First-principles data

With optPBE-vdW, we obtain for orthorhombic Si$_{2}$CGe [Pmc2$_{1}$] a density of states within about 0.4 eV of the Fermi level of 0.083 states/eV per atom.

Calculations on Hf2TiMoN2 [Amm2] with r2SCAN+SOC yield a density of states within about 0.4 eV of the Fermi level of 0.497 states/eV per atom.

With r²SCAN, we obtain for a neutral silver-on-palladium antisite defect in tetragonal Ag$_{2}$Pd$_{4}$La [I4/mmm] (28-site supercell) a density of states within about 0.4 eV of the Fermi level of 0.361 states/eV per atom.

With rev-vdW-DF2, we obtain for tetragonal HfCo$_{2}$Si$_{2}$ [I4/mmm] a density of states within about 0.4 eV of the Fermi level of 0.531 states/eV per atom.

Calculations on a neutral selenium interstitial in trigonal Mo$_{3}$NbSe$_{6}$Te$_{2}$ [P3m1] (36-site supercell) with rVV10 yield a density of states within about 0.4 eV of the Fermi level of 0.292 states/eV per atom.

Calculations on monoclinic InRu$_{4}$Hf$_{3}$ [C2/m] with HSE06 yield a density of states within about 0.4 eV of the Fermi level of 0.356 states/eV per atom.

Calculations on tetragonal Sn$_{2}$Cu$_{4}$Sr [I4/mcm] with HSE06 yield a density of states within about 0.4 eV of the Fermi level of 0.236 states/eV per atom.

With HSE06, we obtain for a gold substitutional on palladium (5-fold site) in triclinic Sn$_{7}$Pd$_{4}$Sr$_{3}$ [P$\bar{1}$] (site fraction 1/8) a density of states within about 0.4 eV of the Fermi level of 0.373 states/eV per atom.